Computed values

According to HSE06 hybrid DFT, Ti2GeO6 [C2] (remark: doubtful: it includes the strain energy of another functional's geometry) has an energy relative to the composition-weighted average of GeO2 and TiO2 in their P3121 forms of -1.341 meV per atom.